Rh₃Pt (space group Pm3̄m, No. 221) by r²SCAN → wavelength (dip in reflectance) 400 nm, reflectance (dip in reflectance) 74 %
CaMg₈Al₄ (space group I4/mmm, No. 139) by r²SCAN → mean Bader basin volume (Ca) 16.8 Å³, mean Bader basin volume (Mg) 10.4 Å³, mean Bader basin volume (Al) 43.1 Å³
Y2O2Te (space group Fddd) by r²SCAN → field gradient Vzz (Te) 11.0 ×10²¹ V/m², field gradient's asymmetry (Te) 0.94
Ti6Ni16Si7 (space group Fm-3m) by r²SCAN → formation energy -0.72 eV/atom
Tl3PaTe4 (space group Cmmm) by r²SCAN+rVV10 → volume 36.0 Å³/atom
Rb₃PrTb₂Se₆ (space group C2/m, No. 12) by r²SCAN+rVV10 → electron effective mass 0.53 m_e
Ca₃S₂Cl₂ (space group C2/m, No. 12) by r²SCAN+rVV10 shifted to the HSE06 gap → refractive index at 589 nm (at 39° from c) 1.88, refractive index at 589 nm (at 26° from a) 1.94, refractive index at 589 nm (along b) 1.96
SrIr2GaGe (space group P4/nmm) by r²SCAN → unscreened plasma energy of free electrons 4.04 eV, least unscreened plasma energy over polarisations 3.59 eV, lowest plasmon 14.22 eV, plasmonic quality −ε1/ε2 at 633 nm 0.03, sunlight absorbed by an opaque piece 43 %, daylight through a 10 nm film 26 %
Ta6NbPd (space group Cmmm) by r²SCAN → plasma frequency 4.55 eV, rms Fermi velocity 4.06 ×10⁵ m/s, resistivity times mean free path 10.9 ×10⁻¹⁶ Ω m², lowest plasma frequency 3.71 eV, highest plasma frequency 5.33 eV, resistivity times mean free path along best axis 8.70 ×10⁻¹⁶ Ω m²
LaIrPdSn2 (space group P4/nmm) by r²SCAN → nearest neighbours (Ir–Sn) 2.58 Å, nearest neighbours (Pd–Sn) 2.67 Å, nearest neighbours (La–Sn) 3.48 Å
BaScF₆ (space group R3̄m, No. 166) by r²SCAN → Curie temperature 91 K, mean field temperature 175 K, Curie Weiss temperature 175 K, magnon bandwidth 1040 meV
Na3RaAs2 (space group Immm) by HSE → theoretical band gap 1.30 eV
Sr2CeTa2N6 (space group I4/mmm) by r²SCAN → field gradient Vzz (Ta) 27.2 ×10²¹ V/m², field gradient's asymmetry (Ta) 0.00, quadrupole coupling size (Ta) 2086 MHz, highest NQR line (Ta) 447 MHz
Mg₅MnS₆ (space group C2/m, No. 12) by r²SCAN shifted to the HSE06 gap → onset of direct absorption at 1 per μm 3.69 eV, theoretical onset above band gap 0.24 eV, onset of direct absorption at 10 per μm 4.54 eV, direct absorption at 589 nm 0.00 per μm, efficiency of an ideal solar cell 0.5 μm thick by direct absorption 0.6 %
Ca2Au7Zn12 (space group P-6) by r²SCAN → mean Bader basin volume (Ca) 14.2 Å³, mean Bader basin volume (Au) 24.4 Å³, mean Bader basin volume (Zn) 14.0 Å³
Mn₂Au₈In (space group C2/m, No. 12) by r²SCAN → states at the Fermi level per eV per atom of its element (Mn 3d) 0.26, states at the Fermi level per eV per atom of its element (Au 5d) 0.063, states at the Fermi level per eV per atom of its element (In 5s) 0.12, states at the Fermi level per eV per atom of its element (In 5p) 0.36
LaNiZn₂ (space group Cmcm, No. 63) by r²SCAN → plasma frequency 4.07 eV, rms Fermi velocity 5.32 ×10⁵ m/s, resistivity times mean free path 16.4 ×10⁻¹⁶ Ω m², lowest plasma frequency 3.13 eV, highest plasma frequency 4.88 eV, resistivity times mean free path along best axis 11.7 ×10⁻¹⁶ Ω m²
InIrSe₃ (space group P3, No. 143) by r²SCAN → energy above hull 81 meV/atom, cohesive energy 3.87 eV/atom, density 7.56 g/cm³, formation energy with spin-orbit coupling -0.449 eV/atom
Zr₂NbS₆ (space group C2/m, No. 12) by HSE → theoretical least direct gap 0.57 eV
Sc₂Mn₁₂GaGe₁₁ (space group P6̄m2, No. 187) by r²SCAN → formation energy -0.28 eV/atom
Ca₂MgPtO₆ (space group P2₁/c, No. 14) by r²SCAN → plasma frequency 1.50 eV, rms Fermi velocity 1.69 ×10⁵ m/s, resistivity times mean free path 40.1 ×10⁻¹⁶ Ω m², lowest plasma frequency 1.44 eV, highest plasma frequency 1.58 eV, resistivity times mean free path along best axis 36.9 ×10⁻¹⁶ Ω m²
Bi(HSeO₃)(SeO₃) (space group Cmc2₁, No. 36) by r²SCAN+rVV10 → elastic constant (C11) 74.6 GPa, elastic constant (C12) 2.6 GPa, elastic constant (C13) 6.1 GPa, elastic constant (C22) 36.0 GPa, elastic constant (C23) -4.6 GPa, elastic constant (C33) 24.8 GPa
Hf₆As₂S (space group C2/m, No. 12) by r²SCAN → nearest neighbours (Hf–S) 2.50 Å, nearest neighbours (Hf–As) 2.75 Å
Ca₂NiAu₃Al₄ (space group P4̄m2, No. 115) by r²SCAN → interband ε2 (0.5 eV) 87, interband ε2 (0.75 eV) 83, interband ε2 (1 eV) 38, interband ε2 (1.25 eV) 21, interband ε2 (1.5 eV) 17, interband ε2 (2 eV) 13